1. MnP-type MoAs(001) surface (Pnma), 9.6 Å film: DFT (PBEsol) calculated band gap 0.00 eV